Calculated properties

r²SCAN run on ordered Ba0.5Ca0.5Mo0.5W0.5O4 (I-4, No. 82) (remark: doubtful) finished: hole mass (harmonic mean over directions) = 2.622 m_e
PW91 run on cubic LaAlO3 (Pm-3m), +1.6% biaxial strain in the (001) plane (remark: doubtful) finished: hole mass (harmonic mean over directions) = 0.928 m_e
rSCAN run on rhenium silver chloride (ReAg2Cl6) (R-3, No. 148) (remark: not the ground state) finished: hole mass (harmonic mean over directions) = 1.625 m_e, largest spin moment on one atom = 2.409 μB
r²SCAN run on La2HfN2S2 (P-6m2, No. 187) finished: hole mass (harmonic mean over directions) = 0.290 m_e
GGA-PBEsol run on hexagonal WO3 (P6/mmm), +3% uniaxial strain along [1-100] (remark: doubtful) finished: hole mass (harmonic mean over directions) = 1.873 m_e, energy relative to the unstrained cell = 14.57 meV/atom
WC run on potassium magnesium yttrium nitride (KMgYN2) (P-4m2, No. 115), under 3 GPa pressure finished: hole mass (harmonic mean over directions) = 2.626 m_e
GGA-PBE run on ordered Hf0.25Zr0.75O2 (P-4m2, No. 115), biaxial ε_∥ = -1.5%, (001) plane (remark: doubtful) finished: hole mass (harmonic mean over directions) = 1.242 m_e
GGA-PBE run on cubic indium phosphide (F-43m, No. 216) finished: hole mass (harmonic mean over directions) = 0.127 m_e; vs measured: hole mass 0.4 m_e (averaged)
GGA-PBE run on Zn3GaAlO6 (R3m), +1.5% uniaxial strain along [0001] finished: hole mass (harmonic mean over directions) = 1.159 m_e
r²SCAN run on ordered Ge0.25Si0.75O2 (Immm, No. 71), biaxial ε_∥ = +1.5%, (010) plane finished: hole mass (harmonic mean over directions) = 1.279 m_e, energy relative to the unstrained cell = 8.812 meV/atom, mean in-plane stress, positive in tension = 11.18 GPa
PW91 run on Cs2KLiCl4 (P4mm) (remark: doubtful) finished: hole mass (harmonic mean over directions) = 1.786 m_e
PBE+rVV10L run on ordered Ge0.5Si0.5O2 (F-43m, No. 216) (remark: doubtful) finished: hole mass (harmonic mean over directions) = 1.764 m_e